{"formula": "Sc2Sr3O5Te", "sg": "P4/mmm", "xc": "r2SCAN+rVV10", "magnetic moment [μ_B/atom]": 0.00}
{"formula": "Sc2CO", "sg": "P-6m2", "case": "(11-20) surface", "xc": "r2SCAN meta-GGA", "γ_surf [J/m2]": 1.33}
{"formula": "Hf6LaCa2N9", "sg": "P-31m", "case": "(2-1-12) surface plane", "xc": "r2SCAN meta-GGA", "γ_surf [J/m2]": 1.33}
{"formula": "AgPd3", "sg": "Pm-3m", "case": "interstitial boron atom", "xc": "r2SCAN meta-GGA", "B binding energy (one added atom) [eV]": 1.57, "ΔV on adding one B atom [Å^3]": 7.8, "M_tot(host cell + one B atom) − M_tot(host cell) [μB]": -2.61}